## Pb4S2SeTe (space group P4mm)
SevenNet-0 (machine-learned potential) results
ΔHf: -0.5 eV/atom